At the rev-vdW-DF2 level, the (0001) surface of Sc4Pd2Al (R-3m) (7.3 Å film) (remark: doubtful: it includes the strain energy of another functional's geometry) shows a surface energy of 1.1 J/m².